DFT results

1. Cd3ZnS4 (P3m1), arsenic substituting for sulfur (site 5 of 8), 1/24 substitution: r²SCAN lattice parameter a 4.081 Å, c 26.71 Å, mean distance between the dopant and its 4 nearest neighbours 2.495 Å, relative change in mean atomic volume 0.720 %